Simulation summary

Compound & System & Method & Remark & Fermi-referenced Ir 4f7/2 XPS binding energy calibrated to a single measured peak [eV] & E$_B$(Ir 4f7/2) − E$_B$(substrate Ir 4f7/2) [eV] & Initial-state contribution to the Ir 4f7/2 core-level shift relative to the substrate peak [eV] & Final-state relaxation term in BE(Ir 4f7/2) − BE(substrate Ir 4f7/2) [eV] \\
\hline
Ir(111), with a quarter layer of O in fcc hollows (2×2) & surface Ir atom (bonded to 9 Ir, and to O of the adsorbate; 1.2 Å below the adsorbate-free surface's top heavy atom) beside intact adsorbed acetylacetone (enol), coverage 0.98 per nm² & r2SCAN ΔSCF on r2SCAN+rVV10 geometries & its lab check passed, but had no case like this; a bond of the surface opens & 60.83 & 0.02 & -0.04 & 0.06 \\